crystal & space group & system & method & remark & ⁹¹Zr quadrupole coupling constant C$_Q$ [MHz] \\
\hline
monoclinic ZrO2 & P21/c & C on O's site next to Cl on O's site, charge -2, spin 1/2, on the O site with 4 Zr at a mean 2.21 Å and the O site with 3 Zr at a mean 2.09 Å, about C1 symmetry, nucleus: Zr with 7 O at 2.02 to 2.31 Å, 3.27 Å from the atom with the most spin & DD-PBE0 on HSE06 geometries & not checked against measurements & -19.9 \\